DFT results

Calculations on YSc3Al8 (P3m1) with DFT-r2SCAN yield a resistivity times mean free path along worst axis of 15.8 ×10⁻¹⁶ Ω m². Calculations on Ta12Sn3Sb (Pmmm, #47) with DFT-r2SCAN yield a resistivity times mean free path along worst axis of 14.9 ×10⁻¹⁶ Ω m². With DFT-r2SCAN, we obtain for Pd7CuAg4 (P-3m1, #164) a resistivity times mean free path along worst axis of 20.5 ×10⁻¹⁶ Ω m². With DFT-r2SCAN, we obtain for MgNiIr2 (C2/m, #12) a resistivity times mean free path along worst axis of 17.8 ×10⁻¹⁶ Ω m² and a spin polarisation of current of 15 %. Calculations on Ta4CTe5 (C2/m) with DFT-r2SCAN yield a resistivity times mean free path along worst axis of 66.3 ×10⁻¹⁶ Ω m². Calculations on LaMgAg2Al (I-4m2, #119) with DFT-r2SCAN yield a resistivity times mean free path along worst axis of 18.2 ×10⁻¹⁶ Ω m². With r2SCAN+U, we obtain for U2Am3O10 (C2/m) a resistivity times mean free path along worst axis of 99.1 ×10⁻¹⁶ Ω m² and a spin polarisation of current of 100 %. With DFT-r2SCAN, we obtain for Ca2Ir2InSn3 (Cm, #8) a resistivity times mean free path along worst axis of 23.3 ×10⁻¹⁶ Ω m². Calculations on YPdSi3 (I4mm, #107) with DFT-r2SCAN yield a resistivity times mean free path along worst axis of 28.1 ×10⁻¹⁶ Ω m². With DFT-r2SCAN, we obtain for Ti2AgN (R-3m, #166) a resistivity times mean free path along worst axis of 60.9 ×10⁻¹⁶ Ω m². Calculations on Ca2Ga3Al5 (Ibam, #72) with DFT-r2SCAN yield a resistivity times mean free path along worst axis of 49.6 ×10⁻¹⁶ Ω m². Calculations on MgAg2Au9 (P4/mmm, #123) with DFT-r2SCAN yield a resistivity times mean free path along worst axis of 11.0 ×10⁻¹⁶ Ω m². With DFT-r2SCAN, we obtain for NiCu (Cm, #8) a resistivity times mean free path along worst axis of 16.8 ×10⁻¹⁶ Ω m². With DFT-r2SCAN, we obtain for YZrRuIr (P4mm, #99) a resistivity times mean free path along worst axis of 26.1 ×10⁻¹⁶ Ω m². Calculations on La2Rh3InAs4 (P-4m2, #115) with DFT-r2SCAN yield a resistivity times mean free path along worst axis of 39.3 ×10⁻¹⁶ Ω m². Calculations on ScMnRhSi2 (I-4m2) with DFT-r2SCAN yield a resistivity times mean free path along worst axis of 31.4 ×10⁻¹⁶ Ω m². Calculations on Ca2RhIr3 (R-3m, #166) with DFT-r2SCAN yield a resistivity times mean free path along worst axis of 18.7 ×10⁻¹⁶ Ω m². Calculations on La5Ni2Au (I4/mcm, #140) with DFT-r2SCAN yield a resistivity times mean free path along worst axis of 25.6 ×10⁻¹⁶ Ω m² and a spin polarisation of current of 3 %. With DFT-r2SCAN, we obtain for Mg5Rh2Ag (Pbam, #55) a resistivity times mean free path along worst axis of 16.2 ×10⁻¹⁶ Ω m². With DFT-r2SCAN, we obtain for Dy3Rh3Ga8 (Immm, #71) a resistivity times mean free path along worst axis of 30.0 ×10⁻¹⁶ Ω m². With DFT-r2SCAN, we obtain for Chevrel-phase AgMo6S8 a resistivity times mean free path along worst axis of 40.1 ×10⁻¹⁶ Ω m². Calculations on Ba2TaOS3 (Immm, #71) with DFT-r2SCAN yield a resistivity times mean free path along worst axis of 757 ×10⁻¹⁶ Ω m². With r2SCAN+rVV10, we obtain for Pd2TiTe6 (C2/m) a resistivity times mean free path along worst axis of 37.1 ×10⁻¹⁶ Ω m². With DFT-r2SCAN, we obtain for TiFePd4 (Cmmm, #65) a resistivity times mean free path along worst axis of 19.9 ×10⁻¹⁶ Ω m² and a spin polarisation of current of -12 %.